GeSr2Zn3 in Pmm2 / HSE06 / computed band gap 0.00 eV
Hf3TiN4 in Pmmm / r²SCAN-L / computed band gap 0.00 eV
CNRuTa in Amm2 / HSE06 / computed band gap 0.00 eV
CsRb3Se2 in P-4m2 / HSE03 / computed band gap 2.36 eV
RhVO4 (rhodium orthovanadate) in I41md, on the lattice of RhTaO4 / HSE06 / computed band gap 1.43 eV
MgCdO2 in R3m / r2SCAN / computed band gap 1.18 eV
CdLiPTe4 in I-4, -2.4% uniaxial strain along [110], other dimensions held / r2SCAN / computed band gap 0.82 eV
Se4Sn5Te in R-3m, on the lattice of Pb5Se4Te / r2SCAN / computed band gap 0.00 eV; vs experimental value: unstrained SnSe0.8Te0.2 (alloy, Pnma): optical gap 0.6 eV (298 K, Te content approximately 20%, near solubility limit)
Bi2VSbO8 in I-4, at 5 GPa / DD-r²SCANH / computed band gap 3.75 eV
Pd2V3 in I4/mmm, on the lattice of V3Au2 / LDA / computed band gap 0.00 eV
Au2P2S3Se in P1 / rVV10 (remark: doubtful: the gap is so narrow that the bands may be crossed or inverted) / computed band gap 0.04 eV
Ga4InN4Sb in R3m / PBEsol / computed band gap 0.00 eV